Computed values

* amorphous InGaZnO4, Ga atom (bonded to 4 O; 3.95 Å from the defect) at interstitial H (charge +1; as a hydroxyl; nearest metals Ga at 2.5 Å, Ga at 2.6 Å, In at 2.6 Å, Ga at 2.9 Å and Zn at 3.1 Å): LAK on r2SCAN geometries (remark: such values missed their lab check; a learned potential made the glass) ⁷¹Ga C_Q 22.9 MHz